Compound, Symmetry, System, Method, Remark, Result
InCuTe2, "I-42d, no. 122", "Zr(Cu) center, 1 in 8", mBEEF, "doubtful: the moment doesn't fit the electron count, so bands are partly filled on this k-mesh", total magnetization of the cell 1.5 Bohr magnetons; max. atomic spin moment ms 0.839 Bohr magnetons
Bi2Ag2O2SSe, "P4mm, no. 99", "P(S) center, 1 in 4", HSE06+D3(BJ), doubtful, total magnetization of the cell 1 Bohr magnetons